First-principles data

## trigonal Cr₂B₉P₁₃ (space group No. 156)
DFT (r2SCAN) results
modulus of elasticity in shear: 144 GPa
Young's modulus: 329 GPa

## orthorhombic Li₂SiTeSe₂ (space group No. 36)
r²SCAN+rVV10 results
magnetization M: 0.0 μB/atom

## tetragonal NaGaGeSe₄ (space group No. 82)
r²SCAN+rVV10 results
K0: 26 GPa

## tetragonal Sr₂GaTaO₆ (121) surface (space group No. 87)
DFT (r2SCAN) results
ionization potential (IP): 5.5 eV

## tetragonal NbReO₆ (001) surface (space group No. 113)
r²SCAN+rVV10 results
E_vac − E_CBM (semilocal DFT): 6.04 eV
ionisation potential from a semi-local functional: 8.37 eV

## monoclinic Ba₂₄(BO₃)₈P₇F (space group No. 8)
hybrid DFT (HSE06) results
theoretical bandgap: 0.9 eV

## LiScTe2 (space group P-3m1), (0001) surface
DFT (r2SCAN) results
ionization potential (IP): 3.4 eV

## cubic Sr₂P₇Br (310) surface (space group No. 198)
DFT (r2SCAN) results
remark: perhaps lowered by a distortion
γ_surf: 0.3 J m⁻²

## MnFeNi4Rh2 (space group I4/mmm)
DFT (r2SCAN) results
modulus of elasticity in shear: 91 GPa
Young's modulus: 238 GPa

## triclinic Li₂Ca₉PbNi₄Si₈O₃₂ (space group No. 1)
hybrid DFT (HSE06) results
theoretical minimum direct band gap: 2.65 eV

## triclinic NiMn₃O₈·4H₂O (space group No. 2)
r²SCAN+rVV10 results
E_form: -1.4 eV/atom

## tetragonal Hf₂Zr₄Ru₅Pd₂Ag₂ (001) surface (space group No. 139), slab: large
BEEF-vdW, on RPBE's structures results
BEEF-vdW hydrogen adsorption energy E_ads: 0.52 eV
adsorption energy ΔE_ads of OH calculated with the BEEF-vdW functional: 0.52 eV
ΔE_H* − ΔE_OH* (BEEF-vdW): 0.00 eV

## Ca2AuSb (space group Fm-3m), share: 40
HSE06 with 40% exact exchange results
energy gap Eg from HSE06 with a mixing parameter of 40%: 0.47 eV

## Mg2OTe (space group Pmmn)
DFT (r2SCAN) results
cell volume per atom: 18 Å^3/atom

## hexagonal SrHfN₂ (space group No. 194)
DFT (r2SCAN) results
E_form: -1.6 eV/atom

## trigonal Mg₂Nb₂C (space group No. 164), face: (0 0 1)
DFT (r2SCAN) results
contribution of {0001} to the surface area of the equilibrium crystal shape (ECS): 49 %

## SnGe25Si14 (space group P-4), (111) surface
DFT (r2SCAN) results
remark: may be polar
γ_surf: 1.2 J m⁻²

## orthorhombic ordered BeTe₀.₂₅Se₀.₇₅ (space group No. 31)
DFT (r2SCAN) results
E_form: -0.8 eV/atom

## orthorhombic Cd₅Mn₂O₈ (space group No. 71)
r²SCAN+U results
theoretical minimum direct band gap: 0.42 eV

## rhombohedral Ni₈Si₈HTe₈ (space group No. 160)
DFT (r2SCAN) results
cell volume per atom: 20 Å^3/atom

## monoclinic LiCuMgSiO₄ (space group No. 7)
DFT (r2SCAN) results
K0: 109 GPa

## trigonal BaGe₄O₉ (space group No. 150)
hybrid DFT (HSE06) results
theoretical minimum direct band gap: 5.20 eV

## hexagonal GdHS (101̄1) surface (space group No. 187)
DFT (r2SCAN) results
remark: may be polar
γ_surf: 1.6 J m⁻²

## Ca2Zr4Ru3O2 (space group I4/mmm), (001) surface
DFT (r2SCAN) results
work function φ: 3.5 eV